Crystal  Space group  Case  Method  Remark  Substitution energy [eV]
Ti$_{3}$TaSi$_{2}$Ge$_{2}$  Pmm2, No. 25  zirconium-on-tantalum substitution, 1 out of 4  r²SCAN  -  -0.7
Fe$_{3}$MnB$_{4}$  Pmm2, No. 25  copper-on-iron substitution (site 3 of 3), 1 out of 12  PET-OMat-S (machine-learned potential)  -  1.5
AlGaPSb  Pm, No. 6  germanium-on-antimony substitution (site 2 of 2), 1 out of 8  GGA-PBEsol  doubtful  0.5
tungstenite (tungsten disulfide)  P6$_{3}$/mmc, No. 194  ruthenium-on-tungsten substitution, 1 out of 8  rev-vdW-DF2  doubtful  3.0